Computed values

According to HSE06, Zr_{Al}–La_{Al} in corundum (Al2O3) (charge 0, spin 1/2, about C3 symmetry, nucleus: O with 4 Al at 1.85 to 1.99 Å, 3.47 Å from the atom with the most spin, mean of 3 alike) has a ¹⁷O HFC principal value A_ii (lowest in magnitude) of -1.05 MHz, an intermediate-magnitude principal value of the ¹⁷O hyperfine tensor of -1.11 MHz, a largest-magnitude principal value of the ¹⁷O hyperfine tensor of -2.31 MHz and a core-polarization contribution to the ¹⁷O isotropic hyperfine coupling constant of 0.13 MHz. At the HSE06 level, Ti_{Hf}–Ca_{Hf} in monoclinic HfO2 [P2_1/c] (charge -1, spin 1/2, about C1 symmetry, nucleus: O with 3 Hf at 2.15 to 2.18 Å and 1 O at 2.16 Å, with the most spin) (remark: this charge is never the stable one) shows a ¹⁷O HFC principal value A_ii (lowest in magnitude) of 20.9 MHz, an intermediate-magnitude principal value of the ¹⁷O hyperfine tensor of 22.0 MHz, a largest-magnitude principal value of the ¹⁷O hyperfine tensor of -255 MHz and a core-polarization contribution to the ¹⁷O isotropic hyperfine coupling constant of 79.1 MHz. At the HSE06 level, the point defect Na_{Mg} in MgO (charge 0, spin 1/2, about Cs symmetry, nucleus: O with 6 Mg at 2.09 to 2.13 Å, 2.9 Å from the atom with the most spin, mean of 2 alike) (remark: HSE06, which gave the structure, may spread the hole too far; its structure isn't quite that of the measured centre) shows a ¹⁷O HFC principal value A_ii (lowest in magnitude) of 5.08 MHz, an intermediate-magnitude principal value of the ¹⁷O hyperfine tensor of 5.12 MHz, a largest-magnitude principal value of the ¹⁷O hyperfine tensor of -17.3 MHz and a core-polarization contribution to the ¹⁷O isotropic hyperfine coupling constant of 6.18 MHz. At the HSE06 level, the point defect Ta_{Hf} in ordered Hf0.5Zr0.5O2 [Pc] (polar orthorhombic phase, Hf and Zr in alternate (001) planes, charge -2, spin 1/2, about C1 symmetry, nucleus: O with 2 Hf at 2.13 to 2.26 Å and 2 Zr at 2.15 to 2.25 Å, 3.7 Å from the atom with the most spin) (remark: this charge is never the stable one) shows a ¹⁷O HFC principal value A_ii (lowest in magnitude) of -5.09 MHz, an intermediate-magnitude principal value of the ¹⁷O hyperfine tensor of -5.21 MHz, a largest-magnitude principal value of the ¹⁷O hyperfine tensor of -9.48 MHz and a core-polarization contribution to the ¹⁷O isotropic hyperfine coupling constant of 0.79 MHz. At the HSE06 level, Al on Zr's site next to a vacancy of O in monoclinic ZrO2 [P21/c] (charge 0, spin 1/2, on the O site with 3 Zr at a mean 2.09 Å, about C1 symmetry, nucleus: O with 1 Al at 1.85 Å and 2 Zr at 2.05 to 2.17 Å, 4.1 Å from the atom with the most spin) shows a ¹⁷O HFC principal value A_ii (lowest in magnitude) of -6.73 MHz, an intermediate-magnitude principal value of the ¹⁷O hyperfine tensor of -6.78 MHz, a largest-magnitude principal value of the ¹⁷O hyperfine tensor of -10.1 MHz and a core-polarization contribution to the ¹⁷O isotropic hyperfine coupling constant of 0.67 MHz. At the HSE06 level, Al on Si's site next to La on Hf's site in HfSiO4 [I41/amd] (charge -1, spin 1/2, about C1 symmetry, nucleus: O with 1 Si at 1.64 Å and 2 Hf at 2.14 to 2.28 Å, 2.37 Å from the atom with the most spin) shows a ¹⁷O HFC principal value A_ii (lowest in magnitude) of -6.32 MHz, an intermediate-magnitude principal value of the ¹⁷O hyperfine tensor of -7.14 MHz, a largest-magnitude principal value of the ¹⁷O hyperfine tensor of -86.0 MHz and a core-polarization contribution to the ¹⁷O isotropic hyperfine coupling constant of 22.0 MHz.